Computed values

Y6AsN2S2(110) surface (C2/m, #12), 15.9 Å film | DFT-PBEsol | γ_surf 1.18 J m⁻²
LaAg2Zn (R-3m) | DFT-PBEsol | θD from elastic constants 212.8 K
Na3Ag2AuC6 (C2/m, #12) | r2SCAN+rVV10 | hole effective mass (harmonic mean over directions) 0.843 m_0 | E_mix (ref. NaAgC2 and NaAuC2, both P4/mmm) -2.413 meV atom⁻¹
MnFe4(0001) surface (R-3m, #166), 4.0 Å film | WC (remark: doubtful: it includes the strain energy of another functional's geometry) | γ_surf 3.40 J m⁻²
La3RuSn, (010)-cut slab, about 7 Å thick (on the ordered crystal's own axes), with Lu for the outermost La | DFT-PBEsol | N(E) within ~0.2 eV of EF 1.099 states/eV per atom
Ca3InO(11-20) surface (P6_3/mmc, #194), 13.7 Å film | DFT-PBEsol | N(E) within ~0.2 eV of EF 0.688 states/eV per atom
Ni2AuSn4 (R-3m, #166) | SevenNet-0 (machine-learned potential) | average volume per atom 20.5 Å³ per atom
Ca2MoO5(100) surface (C2, #5), 12.9 Å film | PET-OMAD-S (machine-learned potential) | γ_surf 1.00 J m⁻²
Fe6Co5Ni, (10-10)-cut slab, about 10 Å thick ({211} on the underlying cubic axes), with Pt for the outermost Fe | DFT-HSE06 | N(E) within ~0.2 eV of EF 0.266 states/eV per atom | spin polarisation of the electronic states near the Fermi level -8.03 % | highest spin moment of any atom 3.427 μB
Hf4InC2Sb(11-20) surface (P-6m2, #187), 5.0 Å film | DFT-r2SCAN | WF 3.83 eV
manganese mononitride (MnN) (I4/m, #87), (110) surface plane, 10.5 Å film | HSE12 (remark: doubtful) | calculated band gap 0.29 eV
Cs2VOF5 (I4mm), (100) surface, 12.4 Å film | DFT-HSE06 (remark: doubtful: the run may have ended in a false, metastable or unconverged electronic or spin state) | CBM depth below vacuum 4.43 eV